Relaxed structures from a DFT study of Mo at the coincidence interface of Rh(111) with N-terminated wurtzite AlN(000-1)

They can include metastable forms and reference structures, such as a clean host or a free molecule. Learned potentials proposed many of the starting structures, and made any amorphous part.

A periodic cell (Al36MoN36Rh83), relaxed in r2SCAN with the first 30 atoms held:
156
Lattice="8.0621 4.6547 0 -8.0621 4.6547 0 0 0 25.6194" pbc="T T T"
N -0.891 1.541 21.264
N -3.59 3.099 21.264
N 1.785 3.099 21.264
N -6.266 4.657 21.264
N -0.891 4.657 21.264
N 4.484 4.657 21.264
N -3.579 6.196 21.264
N 1.796 6.196 21.264
N -0.902 7.754 21.264
Al -2.676 1.566 21.894
Al 2.699 1.566 21.894
Al -0.02 3.099 21.894
Al 5.354 3.098 21.894
Al -2.676 4.632 21.894
Al 2.699 4.632 21.894
Al 0.011 6.221 21.894
Al 2.667 7.753 21.894
Al 0.012 9.287 21.894
Rh -1.791 3.099 24.238
Rh 3.584 3.099 24.238
Rh 0.897 7.754 24.238
Rh -0.451 0.773 24.287
Rh -4.474 3.101 24.287
Rh 0.9 3.101 24.287
Rh -5.821 5.422 24.287
Rh -3.138 5.429 24.287
Rh -0.447 5.422 24.287
Rh 2.237 5.428 24.287
Rh 4.928 5.422 24.287
Rh -1.787 7.756 24.287
Rh -3.124 2.306 0.845
Rh -0.442 2.341 0.845
Rh 2.251 2.307 0.844
Rh -7.187 4.648 0.845
Rh -1.813 4.647 0.845
Rh 3.563 4.646 0.844
Rh -3.13 6.995 0.844
Rh -0.437 6.961 0.845
Rh 2.246 6.995 0.846
Rh 0.897 4.648 0.856
Rh 6.267 4.648 0.857
Rh -4.48 4.652 0.857
Rh -1.788 1.547 3.032
Rh 0.891 1.545 3.031
Rh -5.826 3.88 3.033
Rh -3.138 3.87 3.032
Rh -0.451 3.878 3.032
Rh 2.237 3.868 3.036
Rh 4.922 3.879 3.036
Rh -4.473 6.203 3.035
Rh -1.789 6.2 3.031
Rh 0.901 6.201 3.033
Rh 3.582 6.206 3.031
Rh -0.451 8.524 3.033
Rh -0.452 0.768 5.237
Rh -4.482 3.101 5.237
Rh -1.794 3.098 5.222
Rh 0.896 3.095 5.23
Rh 3.581 3.098 5.243
Rh -5.826 5.428 5.225
Rh -3.136 5.429 5.229
Rh -0.448 5.424 5.236
Rh 2.24 5.424 5.225
Rh 4.921 5.425 5.229
Rh -1.796 7.751 5.226
Rh 0.893 7.752 5.229
Rh -3.139 2.323 7.417
Rh -0.451 2.321 7.418
Rh 2.237 2.326 7.436
Rh -4.481 4.646 7.426
Rh -1.793 4.649 7.418
Rh 3.583 4.646 7.436
Rh -7.161 4.651 7.422
Rh 0.89 4.651 7.426
Rh 6.271 4.652 7.426
Rh -3.142 6.976 7.436
Rh -0.457 6.983 7.422
Rh 2.235 6.969 7.422
Rh -1.767 1.537 9.612
Rh 0.889 1.553 9.618
Rh -5.835 3.91 9.609
Rh -3.161 3.854 9.612
Rh -0.457 3.903 9.612
Rh -1.798 6.195 9.617
Rh 0.929 6.191 9.61
Rh 3.588 6.201 9.617
Rh -0.478 8.503 9.608
Rh 2.241 3.828 9.653
Rh 4.881 3.891 9.654
Rh -4.445 6.228 9.653
Rh -1.796 3.097 11.708
Rh 0.89 7.753 11.7
Rh -0.399 0.676 11.796
Rh -4.593 3.096 11.797
Rh 0.785 3.091 11.807
Rh -3.08 5.336 11.805
Rh 2.307 5.322 11.765
Rh -5.774 5.536 11.765
Rh -0.397 5.519 11.797
Rh 4.969 5.522 11.806
Rh -1.92 7.739 11.765
Mo 3.578 3.096 12.206
N -0.015 0.02 13.826
N 2.724 1.616 13.778
N -5.347 3.094 13.828
N 0.014 3.095 13.848
N 5.291 3.094 13.779
N 2.728 4.579 13.779
N -2.696 4.662 13.846
N -0.02 6.175 13.828
N 5.363 6.186 13.847
Al -6.265 4.657 14.317
Al 1.793 6.189 14.317
Al -0.91 7.753 14.318
Al -0.905 1.556 14.372
Al -3.572 3.097 14.372
Al 1.745 3.098 14.435
Al -0.904 4.636 14.373
Al 4.5 4.686 14.435
Al -3.563 6.159 14.435
N -6.266 4.658 16.238
N 1.795 6.191 16.239
N -0.907 7.753 16.239
N -0.902 1.553 16.284
N -3.575 3.098 16.284
N 1.797 3.098 16.307
N -0.901 4.641 16.284
N 4.475 4.643 16.307
N -3.587 6.205 16.307
Al -0.001 6.2 16.841
Al 2.687 7.752 16.841
Al -0.001 9.304 16.841
Al -2.685 1.552 16.882
Al -0.009 3.097 16.882
Al -2.684 4.642 16.883
Al 2.682 4.656 16.887
Al -5.38 6.194 16.887
Al -2.681 7.752 16.887
N 0.002 6.205 18.75
N 2.683 7.753 18.75
N 0.002 9.301 18.75
N -0.001 3.098 18.775
N -2.687 4.649 18.776
N 2.686 4.652 18.776
N -5.376 6.199 18.776
N 5.375 6.202 18.775
N -2.685 7.753 18.776
Al -0.893 1.541 19.362
Al -3.59 3.098 19.362
Al 1.788 3.098 19.368
Al -6.272 4.647 19.362
Al -0.893 4.655 19.362
Al 4.481 4.653 19.368
Al -3.581 6.198 19.367
Al 1.79 6.204 19.362
Al -0.893 7.753 19.362

A periodic cell (Al36MoN36Rh83), relaxed in r2SCAN with the first 30 atoms held:
156
Lattice="8.0621 4.6547 0 -8.0621 4.6547 0 0 0 25.6194" pbc="T T T"
N -0.891 1.541 21.264
N -3.59 3.099 21.264
N 1.785 3.099 21.264
N -6.266 4.657 21.264
N -0.891 4.657 21.264
N 4.484 4.657 21.264
N -3.579 6.196 21.264
N 1.796 6.196 21.264
N -0.902 7.754 21.264
Al -2.676 1.566 21.894
Al 2.699 1.566 21.894
Al -0.02 3.099 21.894
Al 5.354 3.098 21.894
Al -2.676 4.632 21.894
Al 2.699 4.632 21.894
Al 0.011 6.221 21.894
Al 2.667 7.753 21.894
Al 0.012 9.287 21.894
Rh -1.791 3.099 24.238
Rh 3.584 3.099 24.238
Rh 0.897 7.754 24.238
Rh -0.451 0.773 24.287
Rh -4.474 3.101 24.287
Rh 0.9 3.101 24.287
Rh -5.821 5.422 24.287
Rh -3.138 5.429 24.287
Rh -0.447 5.422 24.287
Rh 2.237 5.428 24.287
Rh 4.928 5.422 24.287
Rh -1.787 7.756 24.287
Rh -3.123 2.306 0.846
Rh -0.441 2.342 0.845
Rh 2.253 2.306 0.847
Rh -7.186 4.647 0.841
Rh -1.811 4.647 0.845
Rh 3.563 4.647 0.843
Rh -3.128 6.996 0.841
Rh -0.435 6.962 0.847
Rh 2.247 6.996 0.843
Rh -4.478 4.649 0.855
Rh 0.894 4.649 0.857
Rh 6.27 4.65 0.855
Rh -1.785 1.548 3.032
Rh 0.896 1.548 3.026
Rh -5.825 3.879 3.033
Rh -3.136 3.869 3.032
Rh -0.45 3.879 3.039
Rh 2.239 3.869 3.032
Rh 4.926 3.879 3.032
Rh -4.473 6.203 3.032
Rh -1.79 6.202 3.025
Rh 0.903 6.202 3.03
Rh 3.584 6.202 3.027
Rh -0.448 8.522 3.03
Rh -0.446 0.762 5.213
Rh -4.474 3.101 5.231
Rh -1.788 3.1 5.237
Rh 0.893 3.098 5.236
Rh 3.58 3.103 5.228
Rh -5.827 5.429 5.233
Rh -3.143 5.434 5.209
Rh -0.449 5.425 5.236
Rh 2.25 5.432 5.214
Rh 4.931 5.429 5.232
Rh -1.791 7.75 5.234
Rh 0.897 7.75 5.231
Rh -3.142 2.325 7.423
Rh -0.445 2.333 7.445
Rh 2.24 2.326 7.423
Rh -7.16 4.649 7.42
Rh -1.776 4.647 7.437
Rh 0.893 4.647 7.442
Rh -4.476 4.65 7.437
Rh 3.591 4.652 7.424
Rh 6.273 4.65 7.44
Rh -3.137 6.971 7.419
Rh -0.451 6.983 7.426
Rh 2.24 6.971 7.422
Rh -1.748 1.556 9.617
Rh 0.892 1.553 9.628
Rh -3.131 3.847 9.612
Rh 2.202 3.842 9.619
Rh -5.83 3.898 9.614
Rh 4.919 3.897 9.616
Rh -4.445 6.197 9.613
Rh -1.772 6.164 9.637
Rh 0.913 6.172 9.625
Rh 3.582 6.199 9.634
Rh -0.463 8.506 9.616
Mo -0.455 3.886 9.669
Rh -1.776 3.105 11.731
Rh 3.593 3.097 11.713
Rh 0.903 7.766 11.716
Rh -0.391 0.675 11.814
Rh -4.6 3.096 11.807
Rh 0.801 3.098 11.805
Rh -3.076 5.33 11.814
Rh 2.304 5.326 11.818
Rh -5.753 5.52 11.809
Rh 4.982 5.533 11.813
Rh -0.4 5.568 11.802
Rh -1.906 7.762 11.81
N -0.012 0.013 13.835
N -5.36 3.097 13.834
N 0.011 3.098 13.82
N -2.7 4.665 13.836
N 2.674 4.666 13.84
N -5.392 6.189 13.833
N 5.355 6.181 13.839
N -2.668 7.75 13.832
N -0.012 6.18 13.859
Al -0.907 1.551 14.374
Al -3.583 3.097 14.377
Al 1.791 3.101 14.382
Al -6.276 4.645 14.375
Al -0.902 4.644 14.38
Al 4.473 4.641 14.378
Al -3.591 6.206 14.373
Al 1.784 6.206 14.381
Al -0.89 7.751 14.378
N -0.902 1.553 16.283
N -3.58 3.098 16.285
N 1.792 3.098 16.286
N -6.276 4.644 16.284
N -0.903 4.641 16.288
N 4.472 4.641 16.286
N -3.59 6.207 16.283
N 1.788 6.207 16.289
N -0.892 7.754 16.287
Al -0.003 3.097 16.873
Al -2.692 4.651 16.87
Al 2.684 4.652 16.871
Al 8.058 4.652 16.869
Al -5.379 6.199 16.869
Al -0.004 6.198 16.867
Al 5.37 6.198 16.868
Al -2.687 7.752 16.87
Al 2.687 7.753 16.871
N -0.002 3.098 18.773
N -2.689 4.65 18.772
N 2.686 4.649 18.773
N -5.376 6.202 18.771
N -0.001 6.201 18.771
N 5.373 6.201 18.771
N -2.689 7.752 18.772
N 2.686 7.754 18.773
N -0.001 9.305 18.771
Al -0.896 1.545 19.36
Al -3.586 3.098 19.359
Al 1.788 3.098 19.36
Al -6.271 4.652 19.359
Al -0.896 4.652 19.359
Al 4.479 4.651 19.359
Al -3.583 6.2 19.359
Al 1.791 6.2 19.359
Al -0.898 7.753 19.358

A periodic cell (Al36MoN36Rh83), relaxed in r2SCAN with the first 30 atoms held:
156
Lattice="8.0621 4.6547 0 -8.0621 4.6547 0 0 0 25.6194" pbc="T T T"
N -0.891 1.541 21.264
N -3.59 3.099 21.264
N 1.785 3.099 21.264
N -6.266 4.657 21.264
N -0.891 4.657 21.264
N 4.484 4.657 21.264
N -3.579 6.196 21.264
N 1.796 6.196 21.264
N -0.902 7.754 21.264
Al -2.676 1.566 21.894
Al 2.699 1.566 21.894
Al -0.02 3.099 21.894
Al 5.354 3.098 21.894
Al -2.676 4.632 21.894
Al 2.699 4.632 21.894
Al 0.011 6.221 21.894
Al 2.667 7.753 21.894
Al 0.012 9.287 21.894
Rh -1.791 3.099 24.238
Rh 3.584 3.099 24.238
Rh 0.897 7.754 24.238
Rh -0.451 0.773 24.287
Rh -4.474 3.101 24.287
Rh 0.9 3.101 24.287
Rh -5.821 5.422 24.287
Rh -3.138 5.429 24.287
Rh -0.447 5.422 24.287
Rh 2.237 5.428 24.287
Rh 4.928 5.422 24.287
Rh -1.787 7.756 24.287
Rh -3.123 2.306 0.842
Rh -0.442 2.341 0.846
Rh 2.249 2.306 0.845
Rh -7.188 4.648 0.845
Rh -1.813 4.647 0.843
Rh 3.561 4.647 0.842
Rh -3.13 6.996 0.843
Rh -0.437 6.962 0.843
Rh 2.245 6.997 0.843
Rh -4.48 4.649 0.859
Rh 6.268 4.649 0.86
Rh 0.894 4.651 0.859
Rh -1.787 1.547 3.033
Rh 0.894 1.548 3.034
Rh -5.828 3.88 3.033
Rh -3.14 3.869 3.032
Rh -0.453 3.878 3.032
Rh 2.235 3.869 3.033
Rh 4.922 3.88 3.033
Rh -4.476 6.202 3.031
Rh -1.794 6.202 3.028
Rh 0.9 6.201 3.032
Rh 3.581 6.202 3.025
Rh -0.451 8.524 3.032
Rh -0.448 0.773 5.238
Rh -4.488 3.099 5.233
Rh -1.805 3.103 5.213
Rh 0.892 3.095 5.238
Rh 3.588 3.103 5.212
Rh -5.83 5.428 5.237
Rh -3.141 5.428 5.233
Rh -0.453 5.423 5.232
Rh 2.239 5.421 5.232
Rh 4.926 5.43 5.232
Rh 0.892 7.742 5.212
Rh -1.792 7.754 5.233
Rh -3.143 2.328 7.424
Rh -0.444 2.313 7.437
Rh 2.222 2.321 7.437
Rh -4.48 4.648 7.441
Rh 6.263 4.649 7.441
Rh -7.165 4.662 7.437
Rh -1.792 4.651 7.42
Rh 0.893 4.654 7.44
Rh 3.585 4.65 7.424
Rh -3.141 6.974 7.42
Rh -0.455 6.981 7.421
Rh 2.233 6.972 7.424
Rh -1.73 1.54 9.625
Rh -3.156 3.85 9.62
Rh 2.193 3.821 9.624
Rh -5.854 3.936 9.624
Rh -0.459 3.89 9.609
Rh 4.908 3.9 9.619
Rh -4.468 6.199 9.611
Rh -1.798 6.202 9.633
Rh 0.919 6.2 9.62
Rh 3.578 6.2 9.631
Rh -0.462 8.516 9.611
Mo 0.89 1.546 9.706
Rh -1.797 3.092 11.72
Rh 3.567 3.097 11.719
Rh 0.892 7.758 11.719
Rh -0.431 0.671 11.811
Rh -4.594 3.092 11.808
Rh 0.79 3.129 11.811
Rh -3.069 5.321 11.813
Rh 2.293 5.336 11.807
Rh -5.753 5.495 11.811
Rh -0.399 5.541 11.814
Rh 4.969 5.523 11.808
Rh -1.927 7.744 11.814
N 0 0.011 13.831
N -5.353 3.098 13.835
N 0.015 3.087 13.834
N -2.699 4.666 13.836
N 2.675 4.666 13.832
N -5.391 6.191 13.833
N -0.012 6.181 13.838
N 5.364 6.18 13.834
N -2.666 7.751 13.839
Al -0.899 1.546 14.381
Al -3.576 3.096 14.375
Al 1.794 3.098 14.381
Al -6.271 4.645 14.381
Al -0.9 4.639 14.373
Al 4.474 4.642 14.375
Al -3.59 6.207 14.373
Al 1.788 6.206 14.375
Al -0.887 7.753 14.374
N -0.899 1.549 16.286
N -3.575 3.096 16.284
N 1.796 3.099 16.287
N -6.272 4.644 16.287
N -0.899 4.642 16.283
N 4.474 4.642 16.284
N -3.587 6.207 16.283
N 1.788 6.207 16.284
N -0.888 7.753 16.283
Al 0.001 3.097 16.87
Al -2.689 4.651 16.868
Al 2.686 4.652 16.87
Al -5.375 6.2 16.87
Al -0.001 6.198 16.867
Al 5.373 6.197 16.869
Al -2.684 7.752 16.867
Al 2.691 7.752 16.869
Al 0 9.304 16.871
N 0 3.098 18.772
N -2.687 4.65 18.77
N 2.688 4.65 18.772
N -5.374 6.202 18.772
N 0 6.201 18.77
N 5.375 6.201 18.771
N -2.687 7.753 18.77
N 2.688 7.753 18.771
N 0.001 9.304 18.772
Al -0.894 1.544 19.359
Al -3.584 3.098 19.359
Al 1.79 3.098 19.359
Al -6.268 4.651 19.359
Al -0.895 4.652 19.359
Al 4.48 4.651 19.359
Al -3.581 6.2 19.358
Al 1.793 6.2 19.359
Al -0.897 7.752 19.359

A periodic cell (Al36MoN36Rh83), relaxed in r2SCAN with the first 30 atoms held:
156
Lattice="8.0621 4.6547 0 -8.0621 4.6547 0 0 0 25.6194" pbc="T T T"
N -0.891 1.541 21.264
N -3.59 3.099 21.264
N 1.785 3.099 21.264
N -6.266 4.657 21.264
N -0.891 4.657 21.264
N 4.484 4.657 21.264
N -3.579 6.196 21.264
N 1.796 6.196 21.264
N -0.902 7.754 21.264
Al -2.676 1.566 21.894
Al 2.699 1.566 21.894
Al -0.02 3.099 21.894
Al 5.354 3.098 21.894
Al -2.676 4.632 21.894
Al 2.699 4.632 21.894
Al 0.011 6.221 21.894
Al 2.667 7.753 21.894
Al 0.012 9.287 21.894
Rh -1.791 3.099 24.238
Rh 3.584 3.099 24.238
Rh 0.897 7.754 24.238
Rh -0.451 0.773 24.287
Rh -4.474 3.101 24.287
Rh 0.9 3.101 24.287
Rh -5.821 5.422 24.287
Rh -3.138 5.429 24.287
Rh -0.447 5.422 24.287
Rh 2.237 5.428 24.287
Rh 4.928 5.422 24.287
Rh -1.787 7.756 24.287
Rh -3.128 2.305 0.842
Rh -0.447 2.34 0.843
Rh 2.245 2.306 0.844
Rh -7.192 4.647 0.841
Rh -1.816 4.645 0.841
Rh 3.556 4.645 0.842
Rh -3.134 6.995 0.842
Rh -0.44 6.96 0.843
Rh 2.24 6.995 0.843
Rh -4.484 4.649 0.855
Rh 0.89 4.648 0.856
Rh 6.264 4.649 0.855
Rh -1.798 1.545 3.033
Rh 0.884 1.546 3.025
Rh -5.836 3.878 3.028
Rh -3.147 3.866 3.027
Rh -0.461 3.876 3.033
Rh 2.227 3.868 3.031
Rh 4.913 3.878 3.029
Rh -4.48 6.198 3.034
Rh -1.802 6.2 3.021
Rh 0.891 6.203 3.033
Rh 3.572 6.2 3.024
Rh -0.46 8.522 3.029
Rh -0.461 0.77 5.226
Rh -4.495 3.095 5.226
Rh -1.805 3.095 5.226
Rh 0.879 3.094 5.232
Rh 3.567 3.097 5.223
Rh -5.84 5.424 5.225
Rh -3.156 5.426 5.216
Rh -0.463 5.423 5.226
Rh 2.226 5.422 5.226
Rh 4.912 5.425 5.225
Rh -1.807 7.748 5.226
Rh 0.88 7.746 5.22
Rh -3.154 2.327 7.419
Rh -0.467 2.316 7.425
Rh 2.214 2.323 7.418
Rh -7.18 4.632 7.39
Rh -4.502 4.647 7.434
Rh 0.876 4.646 7.434
Rh 6.257 4.645 7.431
Rh -1.821 4.654 7.391
Rh 3.581 4.653 7.399
Rh -3.158 6.969 7.418
Rh -0.473 6.969 7.42
Rh 2.221 6.966 7.421
Rh -1.796 1.527 9.607
Rh 2.194 3.842 9.618
Rh -5.864 3.905 9.616
Rh -3.177 3.853 9.602
Rh 4.893 3.902 9.611
Rh -4.464 6.191 9.612
Rh -1.815 6.189 9.629
Rh 0.91 6.206 9.607
Rh 3.561 6.196 9.633
Rh -0.486 8.498 9.602
Rh 0.871 1.563 9.658
Rh -0.454 3.88 9.655
Rh -1.824 3.081 11.706
Rh 3.562 3.086 11.708
Rh 0.855 7.751 11.709
Rh -0.4 0.68 11.81
Rh -4.637 3.086 11.818
Mo 0.707 3.1 11.775
Rh -3.114 5.32 11.808
Rh 2.263 5.293 11.823
Rh -5.792 5.547 11.81
Rh -0.39 5.516 11.805
Rh 4.943 5.513 11.812
Rh -1.93 7.75 11.822
N 0.004 0.015 13.835
N -5.34 3.099 13.848
N 0.084 3.098 13.799
N -2.676 4.664 13.832
N -5.376 6.197 13.848
N 0.002 6.188 13.834
N 5.384 6.195 13.832
N -2.654 7.754 13.842
N 2.685 4.664 13.859
Al -0.879 1.554 14.371
Al -3.564 3.102 14.377
Al 1.845 3.101 14.446
Al -6.26 4.646 14.375
Al -0.877 4.645 14.37
Al 4.493 4.65 14.374
Al -3.569 6.205 14.373
Al 1.799 6.212 14.382
Al -0.877 7.756 14.376
N -0.885 1.559 16.278
N -3.565 3.101 16.287
N 1.809 3.1 16.32
N -6.263 4.646 16.286
N -0.884 4.641 16.278
N 4.487 4.647 16.285
N -3.576 6.208 16.284
N 1.798 6.21 16.29
N -0.878 7.755 16.285
Al -2.676 1.548 16.868
Al -5.362 3.101 16.871
Al 0.008 3.1 16.884
Al -8.053 4.654 16.869
Al -2.676 4.653 16.868
Al 2.701 4.662 16.882
Al -5.361 6.193 16.882
Al 0.008 6.201 16.87
Al -2.675 7.755 16.869
N -2.679 1.548 18.77
N -5.368 3.1 18.772
N 0.005 3.1 18.778
N -8.056 4.652 18.77
N -2.679 4.651 18.77
N 2.695 4.653 18.778
N -5.367 6.201 18.778
N 0.006 6.202 18.771
N -2.681 7.754 18.771
Al -0.89 1.545 19.363
Al -3.578 3.1 19.359
Al 1.797 3.1 19.362
Al -6.264 4.652 19.362
Al -0.89 4.654 19.363
Al 4.488 4.653 19.362
Al -3.574 6.201 19.362
Al 1.798 6.202 19.362
Al -0.892 7.755 19.359

A slab (Al36MoN36Rh84, net moment 3.4 μB), relaxed in r2SCAN with the first 30 atoms held:
157
Lattice="8.0621 4.6547 0 -8.0621 4.6547 0 0 0 36.51" pbc="T T F"
N -0.891 1.541 13.892
N -3.589 3.099 13.892
N 1.785 3.099 13.892
N -6.266 4.657 13.892
N -0.891 4.657 13.892
N 4.484 4.657 13.892
N -3.578 6.196 13.892
N 1.796 6.196 13.892
N -0.902 7.754 13.892
Al -2.676 1.566 14.522
Al 2.699 1.566 14.522
Al -0.02 3.099 14.522
Al 5.354 3.098 14.522
Al -2.675 4.632 14.522
Al 2.699 4.632 14.522
Al 0.012 6.221 14.522
Al 2.667 7.753 14.522
Al 0.012 9.287 14.522
Rh -0.451 0.773 16.915
Rh -4.474 3.101 16.915
Rh -1.79 3.099 16.866
Rh 0.9 3.101 16.915
Rh 3.584 3.099 16.866
Rh -5.821 5.422 16.915
Rh -3.138 5.429 16.915
Rh -0.447 5.422 16.915
Rh 2.237 5.428 16.915
Rh 4.928 5.422 16.915
Rh -1.787 7.756 16.915
Rh 0.897 7.754 16.866
Mo -4.478 4.651 5.474
N -5.299 3.229 6.325
N -2.836 4.651 6.325
N -5.299 6.073 6.325
N -0.009 3.082 6.549
N 5.384 3.115 6.527
N 2.708 4.651 6.55
N 8.045 4.651 6.527
N 5.385 6.187 6.527
N -0.009 6.219 6.55
Al -0.907 1.526 6.922
Al 1.752 3.168 6.934
Al -0.815 4.65 6.934
Al 4.506 4.651 6.923
Al 1.754 6.134 6.934
Al -0.908 7.777 6.923
Al -3.484 2.93 7.162
Al -6.465 4.651 7.162
Al -3.484 6.372 7.162
N 1.813 3.063 8.882
N -0.936 4.651 8.882
N 1.813 6.238 8.882
N -0.896 1.545 8.952
N -3.593 3.118 8.981
N -6.248 4.651 8.981
N 4.483 4.651 8.952
N -3.593 6.183 8.981
N -0.896 7.756 8.952
Al -0.004 3.09 9.424
Al 2.699 4.65 9.425
Al -0.004 6.211 9.425
Al 2.682 1.56 9.548
Al 5.392 3.129 9.491
Al -2.672 4.65 9.547
Al 8.029 4.65 9.491
Al 5.393 6.173 9.491
Al 2.681 7.742 9.547
N -2.687 1.552 11.416
N 0.004 3.107 11.379
N -2.683 4.649 11.433
N 2.68 4.649 11.379
N -5.374 6.206 11.433
N 0.006 6.195 11.379
N -2.69 7.751 11.416
N 2.686 7.752 11.433
N 0.005 9.304 11.416
Al -0.889 1.553 11.959
Al -3.581 3.093 11.989
Al 1.783 3.112 11.969
Al -6.276 4.653 11.989
Al -0.879 4.653 11.969
Al 4.473 4.653 11.959
Al -3.577 6.206 11.989
Al 1.787 6.188 11.969
Al -0.893 7.747 11.959
Rh -3.124 2.305 19.093
Rh -0.442 2.341 19.093
Rh 2.25 2.305 19.093
Rh -7.188 4.647 19.093
Rh -4.48 4.649 19.105
Rh -1.813 4.647 19.093
Rh 0.894 4.649 19.105
Rh 3.561 4.647 19.093
Rh 6.269 4.649 19.105
Rh -3.129 6.995 19.093
Rh -0.437 6.96 19.093
Rh 2.245 6.995 19.093
Rh -1.786 1.546 21.281
Rh 0.893 1.546 21.276
Rh -5.83 3.879 21.281
Rh -3.141 3.865 21.281
Rh -0.455 3.879 21.281
Rh 2.234 3.865 21.281
Rh 4.92 3.879 21.281
Rh -4.474 6.2 21.281
Rh -1.795 6.2 21.276
Rh 0.901 6.2 21.281
Rh 3.58 6.2 21.276
Rh -0.454 8.52 21.281
Rh -0.451 0.77 23.478
Rh -4.482 3.096 23.478
Rh -1.795 3.096 23.478
Rh 0.893 3.096 23.478
Rh 3.58 3.096 23.478
Rh -5.827 5.424 23.477
Rh -3.138 5.425 23.478
Rh -0.452 5.424 23.477
Rh 2.236 5.425 23.478
Rh 4.922 5.424 23.477
Rh -1.794 7.751 23.478
Rh 0.893 7.751 23.478
Rh -3.139 2.321 25.683
Rh -0.451 2.32 25.682
Rh 2.236 2.321 25.683
Rh -7.169 4.648 25.683
Rh -4.482 4.648 25.683
Rh -1.794 4.648 25.683
Rh 0.892 4.648 25.683
Rh 3.581 4.648 25.683
Rh 6.267 4.648 25.683
Rh -3.138 6.975 25.682
Rh -0.451 6.976 25.683
Rh 2.236 6.975 25.682
Rh -1.795 1.545 27.862
Rh 0.893 1.545 27.862
Rh -5.826 3.872 27.862
Rh -3.138 3.873 27.862
Rh -0.451 3.872 27.862
Rh 2.236 3.873 27.862
Rh 4.924 3.872 27.862
Rh -4.483 6.2 27.862
Rh -1.795 6.199 27.862
Rh 0.892 6.2 27.862
Rh 3.58 6.2 27.862
Rh -0.451 8.527 27.862
Rh -0.454 0.767 30.015
Rh -4.485 3.095 30.015
Rh -1.798 3.095 30.015
Rh 0.89 3.095 30.015
Rh 3.577 3.095 30.015
Rh -5.829 5.422 30.015
Rh -3.141 5.422 30.015
Rh -0.454 5.422 30.015
Rh 2.234 5.422 30.015
Rh 4.921 5.423 30.015
Rh -1.798 7.75 30.015
Rh 0.89 7.75 30.015
